Simulation summary

Compound & Case & Theory & Remark & ΔE_seg from the slab center, negative if favorable [eV per Sr] \\
\hline
a free-standing (110) film of 6 cation layers cut from rutile (P42/mnm) TiO2 & 2×1 cell, bare, doped with 1 Sr for Ti and 1 O vacancy per 38 Å² cell, dopants in the second cation layer & r2SCAN on r2SCAN+rVV10 geometries & the same calculation in r2SCAN+rVV10 missed its lab check & -0.342 \\
a free-standing (0001) film of 6 cation layers cut from hexagonal (P-3m1) La2O3 & indexed on a 3.9 × 3.9 × 6.1 Å cell, 2×2 cell, bare, doped with 2 Sr for La and 1 O vacancy per 53 Å² cell, dopants in the outermost cation layer & PBEsol on r2SCAN+rVV10 geometries & the same calculation in r2SCAN+rVV10 missed its lab check & -0.199 \\